Simulation summary

- TiAlBr5Cl (P1, No. 1): MACE-MPA-0 (machine-learned potential) (remark: doubtful: the cells may differ in a second way, such as a distortion that only some of them made, so their differences needn't come from the stated change) enthalpy of mixing ΔH_mix from the R-3 end members TiAlBr6 and TiAlCl6 3.877 meV/atom